DFT results

compound  symmetry  case  method  remark  result
KNaSr2Br6  No. 146  -  mTASK  doubtful  hole mass (harmonic mean over directions) 1.696 m_e
Ti2MnFe(1 1 0) surface  No. 123  t_film = 6.2 Å  r²SCAN  doubtful  surface energy 2.10 J/m2